First-principles data

| Formula | Space group | Theory | Remark | Mixing energy relative to Ba2SeTe and Sr2SeTe in the R-3m structure [meV/atom] |
|---|---|---|---|---|
| Ba4Sr2Se3Te3 | #2 | optB88-vdW | doubtful: it includes the strain energy of another functional's geometry | 13.29 |